Calculated properties

* Ru4Cu in Immm, (001) in-plane biaxial strain of +1.2%: r2SCAN cell volume per atom 13.5 Å^3/atom
* Rh4NiMn5 in P3m1: PBEsol cell volume per atom 11.7 Å^3/atom
* LuSbO4 in I41/amd: N12 cell volume per atom 14.0 Å^3/atom
* Cd2ZnS2Te in P3m1, uniaxially strained by -1.5% along [1-100]: r2SCAN cell length a 4.144 Å, length of lattice vector c 10.50 Å, mass density 5.069 g/cm^3, mean distance to the closest neighbouring atom 2.522 Å, shortest S–neighbor distance in the first coordination shell 2.460 Å, d_max from S to its first coordination shell 2.556 Å
* ordered Ga0.4Sc0.6N in C2/m, +3% equibiaxial strain in (010), other strain components zero: MS1 calculated Eg^dir 2.010 eV
* Cr3Si-type V3Ni, uniaxially strained by -3% along [111]: SG4 DOS within ~0.2 eV of EF 1.446 states/eV per atom, energy relative to the unstrained structure 8.001 meV atom⁻¹, uniaxial stress (tension positive) -6.880 GPa
* BaCd2Al in Cmcm: PBEsol heat of formation -0.23 eV/atom
* Ti3Al7 in C2/m: MACE-MPA-0 (machine-learned potential) heat of formation -0.41 eV/atom
* MnFe2Ni in P4/mmm, +1.6% equibiaxial strain in (001), other strain components zero: PBEsol+DMFT maximum dynamically screened moment of a d shell in the paramagnetic state 1.238 μB, largest instantaneous d-electron local moment 2.264 μB, QP mass enhancement 2.561
* Y3FeGa5 in P-62m: r2SCAN (remark: doubtful) heat of formation -0.60 eV/atom
* triiron boride (Fe3B) in I-42m, -3.6% equibiaxial strain in (100), other strain components zero: HSE06 (remark: doubtful) energy relative to the unstrained structure 35.10 meV atom⁻¹, direction-averaged in-plane stress σip (positive for tension) -16.85 GPa
* ThBi in R-3m, uniaxially strained by -2% along [0001]: OFR2 cell volume per atom 30.3 Å^3/atom